Calculated properties

HfZrN2O [#107] by DFT (PBEsol) (remark: doubtful: it relaxed to a cell whose proportions differ from the given one's by over 8%) -> excess enthalpy over a mechanical mixture of I4/mmm Zr2N2O and I4/mmm Hf2N2O 1.168 meV per atom